Calculated properties

## N on O's site near the interface of SiO2 on Si(001), 5.5 Å from interface 2 in a-SiO2, coordinated by 2 Si
r2SCAN results
remark: one site in one model; one charge is only metastable; the same calculation in HSE06 missed its lab check
(0/-1) charge transition level above the Si VBM: -0.16 eV